We ran r²SCAN with spin–orbit coupling on Cs3MnZr7Cl20 (space group R-3c) and found that its valence spin splitting is 0.00 meV, its valence spin splitting coefficient α is 0.00 eV Å, its conduction spin splitting is 0.00 meV and its conduction spin splitting coefficient α is 0.00 eV Å.